First-principles data

a-In-Ga-O (cation ratio In:Ga = 1:1), O atom (bonded to 1 In and 2 Ga; 2.78 Å from the defect) at an O vacancy holding two H (charge 0; as two H on metals; the missing O was bonded to 2 In and 1 Ga; nearest metals Ga at 1.9 Å, In at 2.1 Å, In at 2.2 Å, Ga at 3.6 Å and In at 3.7 Å) / HSE06 on r2SCAN geometries (remark: such values missed their lab check; a learned potential made the glass) / ¹⁷O QCC (C_Q) 5.34 MHz
amorphous phase of In-Ga-Zn-O with 3:1:2 cation stoichiometry, O atom (bonded to 3 In and 1 Ga at 1.89 to 2.37 Å), no defects, quench #7 / HSE06 on r2SCAN geometries (remark: such values missed their lab check; a learned potential made the glass) / ¹⁷O QCC (C_Q) 4.83 MHz
In₂O₃ in the amorphous phase, O atom (bonded to 4 In at 2.09 to 2.36 Å), no defects, quench #1 / r2SCAN with semicore states (remark: such values missed their lab check; a learned potential made the glass) / ¹⁷O QCC (C_Q) -2.04 MHz
amorphous InGaZnO4 (cooled at 270 K/ps), O atom (bonded to 2 In and 2 Zn; 3.24 Å from the defect) at interstitial H (charge +1; as a hydroxyl; nearest metals Zn at 2.3 Å, In at 2.5 Å, Zn at 2.8 Å, In at 2.9 Å and Zn at 3.1 Å) / DFT-r2SCAN (remark: such values missed their lab check; a learned potential made the glass; the sign means little, as η is near 1) / ¹⁷O QCC (C_Q) 1.75 MHz / electric field gradient asymmetry parameter 0.93
amorphous phase of In-Ga-Zn-O with 1:1:2 cation stoichiometry, O atom (bonded to 2 In and 2 Zn; 2.59 Å from the defect) at an O vacancy holding two H (charge 0; as two H on metals; the missing O was bonded to 3 In and 1 Zn; nearest metals In at 2.1 Å, Zn at 2.3 Å, In at 2.5 Å, In at 2.6 Å and Zn at 3.4 Å) / HSE06 on r2SCAN geometries (remark: such values missed their lab check; a learned potential made the glass; includes a lasting rearrangement of the glass) / ¹⁷O QCC (C_Q) 1.56 MHz
a-Ga-Zn-O (cation ratio Ga:Zn = 1:5), O atom (bonded to 4 Zn; 2.97 Å from the defect) at interstitial H (charge +1; as a hydroxyl; nearest metals Zn at 2.4 Å, Zn at 2.6 Å, Zn at 2.6 Å, Zn at 3.0 Å and Ga at 3.0 Å) / HSE06 on r2SCAN geometries (remark: such values missed their lab check; a learned potential made the glass) / ¹⁷O QCC (C_Q) -1.72 MHz
amorphous In-Ga-Zn oxide (In:Ga:Zn = 4:2:3), O atom (bonded to 3 In and 1 Zn; 3.92 Å from the defect) at interstitial H (charge +1; as a hydroxyl; nearest metals Ga at 2.5 Å, In at 2.5 Å, In at 2.6 Å, Ga at 2.7 Å and In at 2.8 Å) / HSE06 on r2SCAN geometries (remark: such values missed their lab check; a learned potential made the glass) / ¹⁷O QCC (C_Q) 2.12 MHz
amorphous In-Zn oxide (In:Zn = 1:3), O atom (bonded to 2 In and 2 Zn; 3.65 Å from the defect) at an O vacancy holding one H (charge -1; as H on metal; the missing O was bonded to 4 Zn; nearest metals Zn at 1.3 Å, Zn at 1.7 Å, Zn at 1.7 Å, Zn at 2.8 Å and In at 3.3 Å) / HSE06 on r2SCAN geometries (remark: such values missed their lab check; a learned potential made the glass; it may ionize in a larger cell; metals trap two of the electrons, and in HSE06 such forms are almost never as stable as charge +1; includes a lasting rearrangement of the glass) / ¹⁷O QCC (C_Q) -1.83 MHz